Simulation summary

## trigonal PbWF6 (P312)
r2SCAN meta-GGA results
remark: doubtful: differences from other cells or methods may come from unequal k-meshes, smearings or other settings
lowest optical phonon at the zone centre (negative if imaginary): -30.95 cm⁻¹

## monoclinic ordered Cs1.5K0.5AuAs0.5P0.5 (Pm)
PET-MAD-S 1.6 (machine-learned potential) results
volume: 34 Å³/atom

## monoclinic ordered Y2In1.5Ga0.5Se (Pm)
r2SCAN meta-GGA results
remark: without LO-TO splitting
highest zone-center phonon: 229 cm-1

## rhombohedral ordered In0.6Al0.4As0.4Sb0.6 (R3m)
DFT (PBEsol) results
lowest optical phonon at the zone centre (negative if imaginary): 26.08 cm⁻¹

## tetragonal HfTiSi (I4/mmm)
PET-MAD-S 1.6 (machine-learned potential) results
remark: without LO-TO splitting
highest zone-center phonon: 346 cm-1

## cubic Cs2NaAlF6 (Fm-3m)
r²SCAN+D3(BJ) results
formation energy: -3.5 eV/atom

## cubic Mn2NiGa
HSEsol results
volume: 14 Å³/atom

## tetragonal RhPdAs (P4/nmm)
HSE06 hybrid DFT results
volume: 15 Å³/atom

## TiNi5 (Cmmm)
HISS results
volume: 11 Å³/atom

## monoclinic GaSbSeTe2 (Cm)
rVV10 results
volume: 31 Å³/atom

## orthorhombic Cs4CuAu2Ag (Pmm2)
r2SCAN meta-GGA results
mean distance from Cu to its 2 nearest neighbours: 2.559 Å

## rhombohedral niobium disulphide (NbS2) (R-3m)
HSE06 hybrid DFT results
density of states within about 0.2 eV of the Fermi level: 0.476 states/eV per atom
mean Fermi velocity: 5.720 10⁵ m/s

## hexagonal PtAl6Si2 (P-62m)
MACE-MPA-0 (machine-learned potential) results
bulk modulus: 99 GPa

## La3YC8 (Immm)
HSE06 hybrid DFT results
volume: 16 Å³/atom

## NaLuSb2O6 (R3)
r2SCAN meta-GGA results
remark: without LO-TO splitting
highest zone-center phonon: 689 cm-1

## monoclinic InCuSb2 (P2/m), lattice parameters set to InAuSb2 values
DFT (PBEsol) results
remark: doubtful
mean Fermi velocity: 7.251 10⁵ m/s

## trigonal ordered Sn0.125Si0.875 (P3m1), +2.4% (0001) biaxial strain
r2SCAN meta-GGA results
remark: doubtful: the gap is so narrow that the bands may be crossed or inverted
theoretical smallest direct gap: 0.074 eV

## orthorhombic Ca2CuSi (Amm2)
r2SCAN meta-GGA results
electron-phonon coupling constant λ: 0.258
electrons' mean free path at 300 K: 8.486 nm

## trigonal B3P2N (P3m1)
HSE06 hybrid DFT results
volume: 10 Å³/atom

## tetragonal HfGaS (P4/nmm)
DFT (PBEsol) results
density of states within about 0.2 eV of the Fermi level: 0.374 states/eV per atom
Drude plasma energy (mean over directions): 4.830 eV
Drude plasma energy (in the basal plane): 5.786 eV
Drude plasma energy (along c): 1.742 eV
resistivity times mean free path, ρλ (mean over directions): 15.61 10⁻¹⁶ Ω m²
resistivity times mean free path, ρλ (in the basal plane): 11.54 10⁻¹⁶ Ω m²

## IrWO4 (I41md)
SOGGA results
density of states within about 0.4 eV of the Fermi level: 0.473 states/eV per atom
largest spin moment on one atom: 0.000 μB

## tetragonal AgInSn2 (P4/mmm)
HSE06 hybrid DFT results
volume: 25 Å³/atom

## LiInSSe (I212121), +3% uniaxial strain along [100], other dimensions held
DFT (PBEsol) results
lowest optical phonon at the zone centre (negative if imaginary): 72.88 cm⁻¹
mean electronic relative permittivity: 5.568
long-wavelength refractive index (mean over directions): 2.360

## TaMo (Amm2)
SevenNet-0 (machine-learned potential) results
formation energy: -0.2 eV/atom

## VSnS2Se2 (P-3m1), +2% biaxial strain in the (0001) plane
HSE06+D3(BJ) results
remark: doubtful
theoretical band gap: 0.5 eV

## tetragonal HfTaGa (P4/nmm)
SevenNet-l3i5 (machine-learned potential) results
formation energy: -0.3 eV/atom

## trigonal MgZn2SeTe2 (P3m1), under uniaxial strain of +3.6% in the [0001] direction
PET-OMAD-S (machine-learned potential) results
energy relative to the unstrained cell: 7.953 meV/atom
uniaxial stress, positive in tension: 2.584 GPa

## tetragonal ordered Ti0.25Hf0.25Zr0.5 (P4/mmm)
PBEsol+DMFT results
largest lasting moment of a d shell in the paramagnet: 0.288 μB
largest instantaneous moment of a d shell: 1.653 μB
mass enhancement of the quasiparticles: 1.096

## orthorhombic Mn5Ga (Cmmm)
DFT-LDA results
magnetic moment: 0.5 μB/atom

## trigonal Sn2BO3Br (P321)
mBEEF results
volume: 20 Å³/atom

## monoclinic Mg3Zn3S2Se4 (Cm)
PET-MAD-S 1.6 (machine-learned potential) results
shear modulus (Hill average): 23.66 GPa
Young's modulus (Hill average): 62.35 GPa
highest zone-centre vibration of the computed cell: 359.5 cm⁻¹
Poisson's ratio (Hill average): 0.318
longitudinal speed of sound in a polycrystal: 4.794 km/s
transverse speed of sound in a polycrystal: 2.477 km/s

## MgCdZn2S4 (R3m), -2.4% uniaxial strain along [11-20]
r2SCAN meta-GGA results
lattice constant c: 39.06 Å
density: 3.813 g/cm³
mean distance to the nearest neighbour: 2.368 Å
shortest distance from Cd to its first shell of neighbours: 2.485 Å
longest distance from Cd to its first shell of neighbours: 2.532 Å
mean transverse strain: 0.743 %